DFT results

With PET-OMat-S+D3(BJ) (machine-learned potential), we obtain for K2Ag4Cl4IBr (space group Pm) a highest phonon frequency at q = 0 for the cell used in the calculation of 226.6 cm^-1.

Calculations on Rb<sub>2</sub>HfI<sub>5</sub>Cl (space group I4mm) with SevenNet-0 (machine-learned potential) yield a highest phonon frequency at q = 0 for the cell used in the calculation of 290.9 cm^-1.

With PET-OMat-S (machine-learned potential), we obtain for B<sub>2</sub>NAs (space group P3m1) a highest phonon frequency at q = 0 for the cell used in the calculation of 889.0 cm^-1.

With DFT (PBEsol), we obtain for Rb<sub>2</sub>ZrF<sub>6</sub> (space group P-3m1) a highest phonon frequency at q = 0 for the cell used in the calculation of 566.1 cm^-1.

Calculations on Ge with PET-MAD-S 1.6 (machine-learned potential) yield a highest phonon frequency at q = 0 for the cell used in the calculation of 285.5 cm^-1.

With MACE-MPA-0 (machine-learned potential), we obtain for BaSrZrTiO6 (space group Pm) a highest phonon frequency at q = 0 for the cell used in the calculation of 749.9 cm^-1.

Calculations on ordered Zn<sub>0.25</sub>Cd<sub>0.75</sub>Se (space group P-43m) with PET-OMat-S (machine-learned potential) yield a highest phonon frequency at q = 0 for the cell used in the calculation of 178.5 cm^-1.

With DFT (PBE), we obtain for ordered PbTe<sub>0.5</sub>S<sub>0.5</sub> (space group P4/mmm) a highest phonon frequency at q = 0 for the cell used in the calculation of 96.85 cm^-1.

Calculations on Pb<sub>4</sub>O<sub>2</sub>SeTe (space group P2/m) with DFT (PBE) yield a highest phonon frequency at q = 0 for the cell used in the calculation of 186.9 cm^-1.

Calculations on Ge<sub>4</sub>O<sub>2</sub>SeTe (space group Pm) with rVV10 yield a highest phonon frequency at q = 0 for the cell used in the calculation of 517.8 cm^-1.

Calculations on a 2D sheet of ordered HfSTe<sub>0.5</sub>Se<sub>0.5</sub> with DFT (PBEsol) yield a highest phonon frequency at q = 0 for the cell used in the calculation of 302.8 cm^-1.

With PET-OMAD-S (machine-learned potential), we obtain for ordered Zn<sub>0.75</sub>Cd<sub>0.25</sub>Se (space group P-43m) a highest phonon frequency at q = 0 for the cell used in the calculation of 209.4 cm^-1 and a ΔE<sub>mix</sub> vs. F-43m CdSe and F-43m ZnSe of 11.31 meV/atom.

With DFT (PBEsol), we obtain for YScPt<sub>2</sub>Bi<sub>2</sub> (space group P-4m2) a highest phonon frequency at q = 0 for the cell used in the calculation of 212.3 cm^-1 and a ΔE<sub>mix</sub> vs. F-43m YPtBi and F-43m ScPtBi of 8.827 meV/atom.

Calculations on ordered TlAlPSb<sub>0.25</sub>As<sub>0.75</sub> (space group P3m1) with PET-MAD-S 1.6 (machine-learned potential) yield a highest phonon frequency at q = 0 for the cell used in the calculation of 358.7 cm^-1 and a ΔE<sub>mix</sub> vs. P3m1 TlAlPAs and P3m1 TlAlPSb of 5.939 meV/atom.

Calculations on a 2D sheet of ordered BiSbSeS<sub>0.5</sub>Te<sub>1.5</sub> with MACE-MPA-0+D3(BJ) (machine-learned potential) yield a highest phonon frequency at q = 0 for the cell used in the calculation of 240.2 cm^-1 and a mixing enthalpy ΔH<sub>mix</sub> with respect to Bi<sub>2</sub>Sb<sub>2</sub>Se<sub>3</sub>Te<sub>3</sub> and Bi<sub>2</sub>Sb<sub>2</sub>S<sub>3</sub>Te<sub>3</sub> in the same 2D structure of -1.606 meV/atom.

Calculations on ordered Mg<sub>0.4</sub>Cd<sub>0.4</sub>Hg<sub>0.2</sub>Te<sub>0.6</sub>Se<sub>0.4</sub> (space group C2) with DFT (PBEsol) yield a highest phonon frequency at q = 0 for the cell used in the calculation of 273.9 cm^-1 and a ΔE<sub>mix</sub> vs. C2 Mg<sub>2</sub>Cd<sub>2</sub>HgTe<sub>5</sub> and C2 Mg<sub>2</sub>Cd<sub>2</sub>HgSe<sub>5</sub> of 20.52 meV/atom.

With PET-MAD-S 1.6+D3(BJ) (machine-learned potential), we obtain for ordered Na<sub>0.5</sub>Li<sub>0.5</sub>H (space group P4/mmm) a highest phonon frequency at q = 0 for the cell used in the calculation of 1046 cm^-1 and a ΔE<sub>mix</sub> vs. Fm-3m NaH and Fm-3m LiH of 67.25 meV/atom.

Calculations on SnSeS (space group P2/m) with PET-OMAD-S+D3(BJ) (machine-learned potential) (remark: doubtful: it relaxed to a cell whose proportions differ from the given one's by over 8%) yield a highest phonon frequency at q = 0 for the cell used in the calculation of 304.4 cm^-1 and a ΔE<sub>mix</sub> vs. P-3m1 SnS<sub>2</sub> and P-3m1 SnSe<sub>2</sub> of 9.208 meV/atom.

With PBE+D4, we obtain for B<sub>4</sub>Sb<sub>3</sub>P (space group P-43m) a highest phonon frequency at q = 0 for the cell used in the calculation of 672.0 cm^-1 and a ΔE<sub>mix</sub> vs. F-43m BP and F-43m BSb of 93.33 meV/atom.

With PET-MAD-S 1.6 (machine-learned potential), we obtain for TaP (space group I41md) a highest phonon frequency at q = 0 for the cell used in the calculation of 388.9 cm^-1.

Calculations on ordered AlP<sub>0.5</sub>As<sub>0.5</sub> (space group P-4m2) with GFN1-xTB (tight binding) yield a highest phonon frequency at q = 0 for the cell used in the calculation of 389.3 cm^-1.

With DFT (PBEsol), we obtain for rock-salt CsH (space group Fm-3m) a highest phonon frequency at q = 0 for the cell used in the calculation of 488.3 cm^-1.

With PET-OMAD-S (machine-learned potential), we obtain for a sheet of AlGaTeSe a highest phonon frequency at q = 0 for the cell used in the calculation of 380.0 cm^-1.

Calculations on Na<sub>2</sub>SO<sub>4</sub>-V with DFT (PBEsol) yield a highest phonon frequency at q = 0 for the cell used in the calculation of 1123 cm^-1.